{"formula": "intermetallic TiAl", "sg": "P4/mmm, no. 123", "case": "one H atom captured by the Al monovacancy, H adjacent to 4 Ti", "xc": "r2SCAN meta-GGA", "remark": "run without spin, though r2SCAN would give the crystal moments", "smallest ħω of the three localized H modes in a rigid host lattice [meV]": 85, "intermediate ħω of the three localized H modes in a rigid host lattice [meV]": 129, "highest vibrational mode energy ħω of H (host atoms fixed) [meV]": 129}
{"formula": "Ta2N", "sg": "P-31m", "case": "interstitial H, most stable site, H next to 6 Ta and 2 N", "xc": "r2SCAN meta-GGA", "smallest ħω of the three localized H modes in a rigid host lattice [meV]": 60, "intermediate ħω of the three localized H modes in a rigid host lattice [meV]": 61, "highest vibrational mode energy ħω of H (host atoms fixed) [meV]": 147}
{"formula": "tungsten carbide W2C", "sg": "P-31m, no. 162", "case": "H_i diffusion, highest saddle point for diffusion in the (001) plane, H coordinated by 3 W and 1 C", "xc": "r2SCAN meta-GGA", "energy ħω of the lower of the two H modes transverse to the diffusion path (frozen lattice) [meV]": 158, "ħω of H (stiffer of two modes perpendicular to the path, fixed host) [meV]": 239}
{"formula": "intermetallic RuTi", "sg": "Pm-3m, no. 221", "case": "H in an interstitial position (H_i), most favorable position, H surrounded by 2 Ru and 2 Ti atoms", "xc": "r2SCAN meta-GGA", "smallest ħω of the three localized H modes in a rigid host lattice [meV]": 95, "intermediate ħω of the three localized H modes in a rigid host lattice [meV]": 104, "highest vibrational mode energy ħω of H (host atoms fixed) [meV]": 259}
{"formula": "MoC", "sg": "P-6m2", "case": "H trapped at a vacancy of Mo, H next to 1 C", "xc": "r2SCAN meta-GGA", "smallest ħω of the three localized H modes in a rigid host lattice [meV]": 78, "intermediate ħω of the three localized H modes in a rigid host lattice [meV]": 136, "highest vibrational mode energy ħω of H (host atoms fixed) [meV]": 290}
{"formula": "PtAl2", "sg": "Fm-3m", "case": "H migration by the interstitial mechanism, at the highest saddle for diffusion in three dimensions, H next to 2 Al and 2 Pt", "xc": "r2SCAN meta-GGA", "remark": "the saddle has a very soft mode, so its vibrations are rough", "energy ħω of the lower of the two H modes transverse to the diffusion path (frozen lattice) [meV]": 31, "ħω of H (stiffer of two modes perpendicular to the path, fixed host) [meV]": 212}
{"formula": "IrAl", "sg": "Pm-3m", "case": "H trapped at a vacancy of Ir, H next to 1 Ir and 4 Al", "xc": "r2SCAN meta-GGA", "remark": "the real crystal is probably full of vacancies, unlike this ideal one", "smallest ħω of the three localized H modes in a rigid host lattice [meV]": 98, "intermediate ħω of the three localized H modes in a rigid host lattice [meV]": 98, "highest vibrational mode energy ħω of H (host atoms fixed) [meV]": 235}
{"formula": "TaN", "sg": "P-6m2", "case": "H migration by the interstitial mechanism, at the highest saddle for diffusion along [001], H next to 1 N", "xc": "r2SCAN meta-GGA", "energy ħω of the lower of the two H modes transverse to the diffusion path (frozen lattice) [meV]": 139, "ħω of H (stiffer of two modes perpendicular to the path, fixed host) [meV]": 261}
{"formula": "niobium carbide NbC", "sg": "Fm-3m, no. 225", "case": "one H atom captured by the C monovacancy, H adjacent to 6 Nb", "xc": "r2SCAN meta-GGA", "smallest ħω of the three localized H modes in a rigid host lattice [meV]": 79, "intermediate ħω of the three localized H modes in a rigid host lattice [meV]": 79, "highest vibrational mode energy ħω of H (host atoms fixed) [meV]": 79}
{"formula": "zirconium carbide ZrC", "sg": "Fm-3m, no. 225", "case": "H_i diffusion, H surrounded by 4 C and 4 Zr at the rate-determining saddle point for three-dimensional diffusion", "xc": "r2SCAN meta-GGA", "energy ħω of the lower of the two H modes transverse to the diffusion path (frozen lattice) [meV]": 145, "ħω of H (stiffer of two modes perpendicular to the path, fixed host) [meV]": 145}
{"formula": "Ti2AlC", "sg": "P63/mmc", "case": "interstitial H, another low site, H next to 3 Ti and 3 Al and 1 C, 2.07 Å from the nearest ideal Ti site", "xc": "r2SCAN meta-GGA", "smallest ħω of the three localized H modes in a rigid host lattice [meV]": 91, "intermediate ħω of the three localized H modes in a rigid host lattice [meV]": 91, "highest vibrational mode energy ħω of H (host atoms fixed) [meV]": 123}
{"formula": "intermetallic Al3Sc", "sg": "Pm-3m, no. 221", "case": "one H atom captured by the Al monovacancy, H coordinated by 1 Al and 2 Sc", "xc": "r2SCAN meta-GGA", "smallest ħω of the three localized H modes in a rigid host lattice [meV]": 68, "intermediate ħω of the three localized H modes in a rigid host lattice [meV]": 118, "highest vibrational mode energy ħω of H (host atoms fixed) [meV]": 123}
{"formula": "intermetallic NbAl3", "sg": "I4/mmm, no. 139", "case": "one H atom captured by the Al monovacancy, symmetry-distinct Al site of lowest energy, 2 H–Nb and 2 H–Al contacts", "xc": "r2SCAN meta-GGA", "remark": "it has a very soft mode at the vacancy, so its vibrations are rough", "smallest ħω of the three localized H modes in a rigid host lattice [meV]": 26, "intermediate ħω of the three localized H modes in a rigid host lattice [meV]": 103, "highest vibrational mode energy ħω of H (host atoms fixed) [meV]": 119}
{"formula": "titanium nitride TiN", "sg": "Fm-3m, no. 225", "case": "H in an interstitial position (H_i), most favorable position, H surrounded by 4 Ti and 4 N atoms", "xc": "r2SCAN meta-GGA", "smallest ħω of the three localized H modes in a rigid host lattice [meV]": 164, "intermediate ħω of the three localized H modes in a rigid host lattice [meV]": 164, "highest vibrational mode energy ħω of H (host atoms fixed) [meV]": 164}
{"formula": "nickel silicide Ni3Si", "sg": "Pm-3m, no. 221", "case": "H_i diffusion, H surrounded by 2 Ni and 1 Si at the rate-determining saddle point for three-dimensional diffusion", "xc": "r2SCAN meta-GGA", "energy ħω of the lower of the two H modes transverse to the diffusion path (frozen lattice) [meV]": 153, "ħω of H (stiffer of two modes perpendicular to the path, fixed host) [meV]": 216}
{"formula": "tantalum aluminum carbide Ta2AlC", "sg": "P63/mmc, no. 194", "case": "one H atom captured by the C monovacancy, H adjacent to 6 Ta", "xc": "r2SCAN meta-GGA", "smallest ħω of the three localized H modes in a rigid host lattice [meV]": 85, "intermediate ħω of the three localized H modes in a rigid host lattice [meV]": 90, "highest vibrational mode energy ħω of H (host atoms fixed) [meV]": 90}
{"formula": "titanium silicide TiSi2", "sg": "Cmcm, no. 63", "case": "H in an interstitial position (H_i), alternative low-energy configuration, H coordinated to 2 Si and 3 Ti, 1.77 Å from the closest Si site of the defect-free lattice", "xc": "r2SCAN meta-GGA", "smallest ħω of the three localized H modes in a rigid host lattice [meV]": 72, "intermediate ħω of the three localized H modes in a rigid host lattice [meV]": 118, "highest vibrational mode energy ħω of H (host atoms fixed) [meV]": 152}
{"formula": "titanium boride TiB2", "sg": "P6/mmm, no. 191", "case": "one H atom captured by the Ti monovacancy, H adjacent to 1 B", "xc": "r2SCAN meta-GGA", "smallest ħω of the three localized H modes in a rigid host lattice [meV]": 114, "intermediate ħω of the three localized H modes in a rigid host lattice [meV]": 136, "highest vibrational mode energy ħω of H (host atoms fixed) [meV]": 155}
{"formula": "Ti2N", "sg": "P42/mnm", "case": "H trapped at a vacancy of Ti, H next to 3 Ti and 1 N", "xc": "r2SCAN meta-GGA", "smallest ħω of the three localized H modes in a rigid host lattice [meV]": 78, "intermediate ħω of the three localized H modes in a rigid host lattice [meV]": 94, "highest vibrational mode energy ħω of H (host atoms fixed) [meV]": 183}
{"formula": "iridium silicide IrSi", "sg": "Pnma, no. 62", "case": "H in an interstitial position (H_i), alternative low-energy configuration, H coordinated to 3 Ir and 2 Si, 1.75 Å from the closest Ir site of the defect-free lattice", "xc": "r2SCAN meta-GGA", "smallest ħω of the three localized H modes in a rigid host lattice [meV]": 48, "intermediate ħω of the three localized H modes in a rigid host lattice [meV]": 91, "highest vibrational mode energy ħω of H (host atoms fixed) [meV]": 94}
{"formula": "nickel silicide NiSi", "sg": "Pnma, no. 62", "case": "H in an interstitial position (H_i), most favorable position, H surrounded by 3 Ni and 2 Si atoms", "xc": "r2SCAN meta-GGA", "smallest ħω of the three localized H modes in a rigid host lattice [meV]": 90, "intermediate ħω of the three localized H modes in a rigid host lattice [meV]": 106, "highest vibrational mode energy ħω of H (host atoms fixed) [meV]": 122}
{"formula": "Ru", "sg": "P63/mmc, no. 194", "case": "H_i diffusion, highest-energy TS for 3D migration, H neighbors: 3 Ru", "xc": "r2SCAN meta-GGA", "energy ħω of the lower of the two H modes transverse to the diffusion path (frozen lattice) [meV]": 225, "ħω of H (stiffer of two modes perpendicular to the path, fixed host) [meV]": 232}
{"formula": "AuAl2", "sg": "Fm-3m", "case": "H migration by the interstitial mechanism, at the highest saddle for diffusion in three dimensions, H next to 2 Al and 2 Au", "xc": "r2SCAN meta-GGA", "energy ħω of the lower of the two H modes transverse to the diffusion path (frozen lattice) [meV]": 42, "ħω of H (stiffer of two modes perpendicular to the path, fixed host) [meV]": 206}
{"formula": "Co", "sg": "Fm-3m, no. 225", "case": "H–vacancy complex, ferromagnetic phase, 5 Co in the first coordination shell of H", "xc": "RPBE", "smallest ħω of the three localized H modes in a rigid host lattice [meV]": 51, "intermediate ħω of the three localized H modes in a rigid host lattice [meV]": 108, "highest vibrational mode energy ħω of H (host atoms fixed) [meV]": 108}